Simulation summary

[HSE06 + Boltzmann transport with a constant mean free path] MoSi2-type Au₂Al, r2SCAN structure (remark: the same calculation in r2SCAN missed its lab check; the lattice has imaginary phonons at 295 K in one or more functionals): ordinary weak-field Hall coefficient at 295 K (negative if electron-like) (field along a) = 1.73 ×10⁻¹⁰ m³/C, ordinary weak-field Hall coefficient at 295 K (negative if electron-like) (field along c) = 1.80 ×10⁻¹⁰ m³/C, ordinary weak-field Hall coefficient at 295 K (negative if electron-like) (averaged over directions) = 1.75 ×10⁻¹⁰ m³/C
[PBEsol + Boltzmann transport with a constant relaxation time] Ni₆Si₂B (P6̄2m, no. 189), r2SCAN structure (remark: the same calculation in r2SCAN missed its lab check on Hall coefficients for a constant mean free path; so anisotropic that a polycrystal's value can lie far from the mean): ordinary weak-field Hall coefficient at 295 K (negative if electron-like) (field along a) = 1.52 ×10⁻¹⁰ m³/C, ordinary weak-field Hall coefficient at 295 K (negative if electron-like) (field along c) = -1.82 ×10⁻¹⁰ m³/C, ordinary weak-field Hall coefficient at 295 K (negative if electron-like) (averaged over directions) = 0.404 ×10⁻¹⁰ m³/C
[PBEsol + Boltzmann transport with a constant mean free path] NaCl-type SnP, r2SCAN structure (remark: the same calculation in r2SCAN missed its lab check): ordinary weak-field Hall coefficient at 295 K (negative if electron-like) = -2.32 ×10⁻¹⁰ m³/C
[PBEsol + Boltzmann transport with a constant mean free path] LuRuB₂ (Pnma, no. 62), r2SCAN structure, axes b < a < c (remark: the same calculation in r2SCAN missed its lab check): ordinary weak-field Hall coefficient at 295 K (negative if electron-like) (field along a) = 3.65 ×10⁻¹⁰ m³/C, ordinary weak-field Hall coefficient at 295 K (negative if electron-like) (field along b) = 5.20 ×10⁻¹⁰ m³/C, ordinary weak-field Hall coefficient at 295 K (negative if electron-like) (field along c) = 2.32 ×10⁻¹⁰ m³/C, ordinary weak-field Hall coefficient at 295 K (negative if electron-like) (averaged over directions) = 3.72 ×10⁻¹⁰ m³/C
[PBEsol + Boltzmann transport with a constant relaxation time] YZn₅ (P6/mmm, no. 191), r2SCAN structure (remark: the same calculation in r2SCAN missed its lab check on Hall coefficients for a constant mean free path): ordinary weak-field Hall coefficient at 295 K (negative if electron-like) (field along a) = 2.66 ×10⁻¹⁰ m³/C, ordinary weak-field Hall coefficient at 295 K (negative if electron-like) (field along c) = 4.02 ×10⁻¹⁰ m³/C, ordinary weak-field Hall coefficient at 295 K (negative if electron-like) (averaged over directions) = 3.11 ×10⁻¹⁰ m³/C
[LAK + Boltzmann transport with a constant relaxation time] Rh₃Te₄ (C2/m, no. 12), r2SCAN structure, axes b < c < a (remark: the same calculation in r2SCAN missed its lab check on Hall coefficients for a constant mean free path; a component's sign depends on the scattering that is assumed): ordinary weak-field Hall coefficient at 295 K (negative if electron-like) (averaged over directions) = 1.85 ×10⁻¹⁰ m³/C
[r2SCAN + Boltzmann transport with a constant relaxation time] Chevrel phase LiMo₆S₈, r2SCAN structure (remark: this method missed its lab check on Hall coefficients for a constant mean free path): ordinary weak-field Hall coefficient at 295 K (negative if electron-like) (field along a) = 1.78 ×10⁻¹⁰ m³/C, ordinary weak-field Hall coefficient at 295 K (negative if electron-like) (field along c) = 0.729 ×10⁻¹⁰ m³/C, ordinary weak-field Hall coefficient at 295 K (negative if electron-like) (averaged over directions) = 1.43 ×10⁻¹⁰ m³/C
[r2SCAN + SOC + Boltzmann transport with a constant relaxation time] Zr₅Sb₃As (P6₃/mcm, no. 193), r2SCAN structure (remark: the same calculation in r2SCAN missed its lab check on Hall coefficients for a constant mean free path; a component's sign depends on the scattering that is assumed): ordinary weak-field Hall coefficient at 295 K (negative if electron-like) (field along a) = -7.96 ×10⁻¹⁰ m³/C, ordinary weak-field Hall coefficient at 295 K (negative if electron-like) (field along c) = -5.12 ×10⁻¹⁰ m³/C, ordinary weak-field Hall coefficient at 295 K (negative if electron-like) (averaged over directions) = -7.01 ×10⁻¹⁰ m³/C
[r2SCAN + SOC + Boltzmann transport with a constant mean free path] La₃Pd₄Ge₄ (Immm, no. 71), r2SCAN structure, axes a < b < c (remark: the same calculation in r2SCAN missed its lab check; so anisotropic that a polycrystal's value can lie far from the mean): ordinary weak-field Hall coefficient at 295 K (negative if electron-like) (field along a) = 3.95 ×10⁻¹⁰ m³/C, ordinary weak-field Hall coefficient at 295 K (negative if electron-like) (field along b) = 2.79 ×10⁻¹⁰ m³/C, ordinary weak-field Hall coefficient at 295 K (negative if electron-like) (field along c) = -0.533 ×10⁻¹⁰ m³/C, ordinary weak-field Hall coefficient at 295 K (negative if electron-like) (averaged over directions) = 2.07 ×10⁻¹⁰ m³/C
[HSE06 + Boltzmann transport with a constant relaxation time] Pd5Cu5B2 (F-43m), r2SCAN structure (remark: the same calculation in r2SCAN missed its lab check on Hall coefficients for a constant mean free path; may not be converged): ordinary weak-field Hall coefficient at 295 K (negative if electron-like) = -6.46 ×10⁻¹⁰ m³/C
[PBEsol + Boltzmann transport with a constant relaxation time] YGaI (P3̄m1, no. 164), r2SCAN structure (remark: the same calculation in r2SCAN missed its lab check on Hall coefficients for a constant mean free path; without dispersion, so weakly bound layers or chains may lie too far apart; so anisotropic that a polycrystal's value can lie far from the mean): ordinary weak-field Hall coefficient at 295 K (negative if electron-like) (field along a) = 24.7 ×10⁻¹⁰ m³/C, ordinary weak-field Hall coefficient at 295 K (negative if electron-like) (field along c) = -37.7 ×10⁻¹⁰ m³/C, ordinary weak-field Hall coefficient at 295 K (negative if electron-like) (averaged over directions) = 3.94 ×10⁻¹⁰ m³/C
[PBEsol + Boltzmann transport with a constant relaxation time] Ni₃Te₂ (P2₁/m, no. 11), r2SCAN structure, axes b < a < c (remark: the same calculation in r2SCAN missed its lab check on Hall coefficients for a constant mean free path; a component's sign depends on the scattering that is assumed): ordinary weak-field Hall coefficient at 295 K (negative if electron-like) (averaged over directions) = 1.90 ×10⁻¹⁰ m³/C
[r2SCAN + SOC + Boltzmann transport with a constant mean free path] AgTe3 (Im-3m), r2SCAN structure (remark: the same calculation in r2SCAN missed its lab check; without dispersion, so weakly bound layers or chains may lie too far apart; the lattice has imaginary phonons at 295 K in one or more functionals): ordinary weak-field Hall coefficient at 295 K (negative if electron-like) = 0.747 ×10⁻¹⁰ m³/C
[LAK + Boltzmann transport with a constant relaxation time] NiAs-type ScTe (P6₃/mmc, no. 194), r2SCAN structure (remark: the same calculation in r2SCAN missed its lab check on Hall coefficients for a constant mean free path; without dispersion, so weakly bound layers or chains may lie too far apart; so anisotropic that a polycrystal's value can lie far from the mean): ordinary weak-field Hall coefficient at 295 K (negative if electron-like) (field along a) = -1.57 ×10⁻¹⁰ m³/C, ordinary weak-field Hall coefficient at 295 K (negative if electron-like) (field along c) = 8.73 ×10⁻¹⁰ m³/C, ordinary weak-field Hall coefficient at 295 K (negative if electron-like) (averaged over directions) = 1.86 ×10⁻¹⁰ m³/C
[LAK + Boltzmann transport with a constant mean free path] MoSi2-type Hf₂Cu (I4/mmm, no. 139), r2SCAN structure (remark: the same calculation in r2SCAN missed its lab check; a component's sign depends on the scattering that is assumed): ordinary weak-field Hall coefficient at 295 K (negative if electron-like) (field along a) = 5.37 ×10⁻¹⁰ m³/C, ordinary weak-field Hall coefficient at 295 K (negative if electron-like) (field along c) = 2.30 ×10⁻¹⁰ m³/C, ordinary weak-field Hall coefficient at 295 K (negative if electron-like) (averaged over directions) = 4.34 ×10⁻¹⁰ m³/C
[r2SCAN + Boltzmann transport with a constant relaxation time] naldrettite (Pd₂Sb), r2SCAN structure, axes a < c < b (remark: this method missed its lab check on Hall coefficients for a constant mean free path; a component's sign depends on the scattering that is assumed): ordinary weak-field Hall coefficient at 295 K (negative if electron-like) (field along a) = -13.2 ×10⁻¹⁰ m³/C, ordinary weak-field Hall coefficient at 295 K (negative if electron-like) (field along b) = 1.99 ×10⁻¹⁰ m³/C, ordinary weak-field Hall coefficient at 295 K (negative if electron-like) (field along c) = -4.12 ×10⁻¹⁰ m³/C, ordinary weak-field Hall coefficient at 295 K (negative if electron-like) (averaged over directions) = -5.10 ×10⁻¹⁰ m³/C
[r2SCAN + Boltzmann transport with a constant mean free path] Ca5Ag3 (I4/mcm), r2SCAN structure (remark: this method missed its lab check): ordinary weak-field Hall coefficient at 295 K (negative if electron-like) (field along a) = -7.64 ×10⁻¹⁰ m³/C, ordinary weak-field Hall coefficient at 295 K (negative if electron-like) (field along c) = -0.189 ×10⁻¹⁰ m³/C, ordinary weak-field Hall coefficient at 295 K (negative if electron-like) (averaged over directions) = -5.16 ×10⁻¹⁰ m³/C
[PBEsol + Boltzmann transport with a constant mean free path] LuPdAl (P6̄2m, no. 189), r2SCAN structure (remark: the same calculation in r2SCAN missed its lab check; so anisotropic that a polycrystal's value can lie far from the mean): ordinary weak-field Hall coefficient at 295 K (negative if electron-like) (field along a) = 0.946 ×10⁻¹⁰ m³/C, ordinary weak-field Hall coefficient at 295 K (negative if electron-like) (field along c) = 0.904 ×10⁻¹⁰ m³/C, ordinary weak-field Hall coefficient at 295 K (negative if electron-like) (averaged over directions) = 0.932 ×10⁻¹⁰ m³/C
[LAK + Boltzmann transport with a constant relaxation time] LaNi₂Sn₂ (I4/mmm, no. 139), r2SCAN structure (remark: the same calculation in r2SCAN missed its lab check on Hall coefficients for a constant mean free path): ordinary weak-field Hall coefficient at 295 K (negative if electron-like) (field along a) = 2.69 ×10⁻¹⁰ m³/C, ordinary weak-field Hall coefficient at 295 K (negative if electron-like) (field along c) = -0.707 ×10⁻¹⁰ m³/C, ordinary weak-field Hall coefficient at 295 K (negative if electron-like) (averaged over directions) = 1.56 ×10⁻¹⁰ m³/C
[r2SCAN + SOC + Boltzmann transport with a constant relaxation time] CaGe (Cmcm, no. 63), r2SCAN structure, axes c < a < b (remark: the same calculation in r2SCAN missed its lab check on Hall coefficients for a constant mean free path; the mean Hall coefficient's sign depends on the scattering that is assumed; so anisotropic that a polycrystal's value can lie far from the mean): ordinary weak-field Hall coefficient at 295 K (negative if electron-like) (field along a) = -5.18 ×10⁻¹⁰ m³/C, ordinary weak-field Hall coefficient at 295 K (negative if electron-like) (field along b) = 11.0 ×10⁻¹⁰ m³/C, ordinary weak-field Hall coefficient at 295 K (negative if electron-like) (field along c) = 2.81 ×10⁻¹⁰ m³/C, ordinary weak-field Hall coefficient at 295 K (negative if electron-like) (averaged over directions) = 2.89 ×10⁻¹⁰ m³/C
[RPBE + Boltzmann transport with electron-phonon scattering] YPb₃ (Pm3̄m, no. 221) (remark: the same calculation in r2SCAN missed its lab check on Hall coefficients for a constant mean free path; may not be converged): ordinary weak-field Hall coefficient at 295 K (negative if electron-like) = 0.707 ×10⁻¹⁰ m³/C, phonon-limited Hall mobility at 295 K = 2.1 cm²/(V s)
[HSE06 + Boltzmann transport with a constant relaxation time] Li2MgIn (Fm-3m), r2SCAN structure (remark: the same calculation in r2SCAN missed its lab check on Hall coefficients for a constant mean free path): ordinary weak-field Hall coefficient at 295 K (negative if electron-like) = 0.954 ×10⁻¹⁰ m³/C
[PBEsol + Boltzmann transport with a constant mean free path] La₂InSi₂ (Pbam, no. 55), r2SCAN structure, axes c < a < b (remark: the same calculation in r2SCAN missed its lab check; a component's sign depends on the scattering that is assumed; so anisotropic that a polycrystal's value can lie far from the mean): ordinary weak-field Hall coefficient at 295 K (negative if electron-like) (field along a) = 2.76 ×10⁻¹⁰ m³/C, ordinary weak-field Hall coefficient at 295 K (negative if electron-like) (field along b) = 5.28 ×10⁻¹⁰ m³/C, ordinary weak-field Hall coefficient at 295 K (negative if electron-like) (field along c) = 27.1 ×10⁻¹⁰ m³/C, ordinary weak-field Hall coefficient at 295 K (negative if electron-like) (averaged over directions) = 11.7 ×10⁻¹⁰ m³/C
[PBEsol + Boltzmann transport with a constant relaxation time] La₂Al₂I (P6₃/mmc, no. 194), r2SCAN structure (remark: the same calculation in r2SCAN missed its lab check on Hall coefficients for a constant mean free path; without dispersion, so weakly bound layers or chains may lie too far apart; the mean Hall coefficient's sign depends on the scattering that is assumed; so anisotropic that a polycrystal's value can lie far from the mean): ordinary weak-field Hall coefficient at 295 K (negative if electron-like) (field along a) = -0.046 ×10⁻¹⁰ m³/C, ordinary weak-field Hall coefficient at 295 K (negative if electron-like) (field along c) = -2.69 ×10⁻¹⁰ m³/C, ordinary weak-field Hall coefficient at 295 K (negative if electron-like) (averaged over directions) = -0.926 ×10⁻¹⁰ m³/C